Calculated properties

formula; space group; case; method; remark; substitution energy E_sub [eV]
tetragonal ZrWCoSi2; I-4m2, No. 119; Mn_{W}, 1/5 substitution; r²SCAN; doubtful; -1.47
ZrInTe; P4/nmm; I substituting for Te, 1 in 8; GGA-PBEsol; -; 0.27
orthorhombic BaLaCuS3; Pnma, No. 62; Pb_{Cu}, 1/8 substitution; optPBE-vdW; doubtful: it includes the strain energy of another functional's geometry; 2.80
Ta2Ru; P-3m1; Au substituting for Ru, 1 in 12; GGA-PBEsol; -; 1.56
LiNbO3-type ZnSnO3; -; Te_{Zn}, 1/8 substitution; r²SCAN; doubtful; 6.19
cubic Fr2YInI6; Fm-3m, No. 225; Br_{I}, 1/24 substitution; GGA-PBEsol; -; -0.47
tetragonal Ni5SiAs; P4/mmm, No. 123; Ge_{As}, 1/4 substitution; HSE; doubtful: it includes the strain energy of another functional's geometry; 0.06
2H-YCuO2; -; H_{O}, 1/16 substitution; vdW-DF2; doubtful: it includes the strain energy of another functional's geometry; 6.06
trigonal MgCd5S6; P3m1, No. 156; As_{S} (site 2 of 6), 1/18 substitution; r²SCAN-L; doubtful: it includes the strain energy of another functional's geometry; 2.48
orthorhombic CaScAsO; Pmma, No. 51; P_{O}, 1/8 substitution; SevenNet-0 (machine-learned potential); -; 5.46
Pt2Ge; P31m; Pb substituting for Pt (11-fold site), 1 in 18; optB88-vdW; doubtful: it includes the strain energy of another functional's geometry; 1.29
rhombohedral ordered Hf0.6Zr0.2Ti0.2N; R3m, No. 160; As_{N} (site 2 of 5), 1/20 substitution; GGA-PBEsol; -; 5.36
tetragonal Rb2SrCdAs2; P-4m2, No. 115; Ga_{Cd}, 1/4 substitution; SOGGA; doubtful: it includes the strain energy of another functional's geometry; 0.60
La2IrGe3; P6/mmm; Cu substituting for Ir, 1 in 4; r²SCAN; -; 0.72
HfZrTi2S8; -; Sc substituting for Ti in a sheet, 1 in 6; optB88-vdW; doubtful: it includes the strain energy of another functional's geometry; -0.59
tetragonal FeRh6Pt; P4/mmm, No. 123; Au_{Fe}, 1/4 substitution; GGA-PBEsol; -; 0.83
Sc2Pd2Sn; P4/mbm; Pb substituting for Sn, 1 in 6; r²SCAN; -; 0.45
M-type LuTaO4; C2/c, No. 15; Bi_{Lu}, 1/4 substitution; r²SCAN; -; 7.05
full-Heusler FeCo2Ga; -; Rh_{Fe}, 1/8 substitution; MACE-MPA-0 (machine-learned potential); -; 0.90
Nb5Si2P; Fmmm; Zn substituting for Si, 1 in 8; PET-MAD-S 1.6 (machine-learned potential); -; 1.25
tetragonal Ti3Sn; I4/mmm, No. 139; Nb_{Ti} (site 1 of 2), 1/27 substitution; PET-OMat-S (machine-learned potential); -; 0.38
triclinic Fe3Al2Si3; P-1, No. 2; Ge_{Si} (6-fold site), 1/12 substitution; GGA-PBEsol; -; 0.59
HfZr3CN3; P4mm; W substituting for Zr (next to 6 N), 1 in 12; AM05; doubtful: it includes the strain energy of another functional's geometry; 3.95
orthorhombic Cu3BiSe4; Pmn21, No. 31; Zn_{Cu} (site 1 of 2), 1/12 substitution; SOGGA; doubtful: it includes the strain energy of another functional's geometry; -0.79
hexagonal BaMoO3; P63/mmc, No. 194; Sb_{Mo}, 1/8 substitution; r²SCAN; doubtful: two programs disagree under PBEsol; 3.54
zinc-blende MgTe; -; Ge_{Te}, 1/16 substitution; r²SCAN+D3(BJ); -; 4.37
monoclinic Ag5Al6; C2/m, No. 12; Cd_{Al} (next to 2 Ag and 10 Al), 1/18 substitution; r²SCAN; doubtful; 0.61
monoclinic Ag4Zn; C2/m, No. 12; Li_{Ag} (next to 8 Ag and 4 Zn), 1/28 substitution; N12; doubtful: it includes the strain energy of another functional's geometry; -0.30
cubic Sc4Ru7Ge6; Im-3m, No. 229; Bi_{Ge}, 1/12 substitution; r²SCAN+SOC; -; 1.47
Cd2GeAs4; Pnma; V substituting for Cd, 1 in 8; r²SCAN+D3(BJ); -; 0.27
orthorhombic CsKZnSn; Amm2, No. 38; Na_{K}, 1/8 substitution; PET-OMat-S (machine-learned potential); -; 0.23
Nb3S4; P63/m; Rh substituting for Nb, 1 in 12; HSE; -; 2.33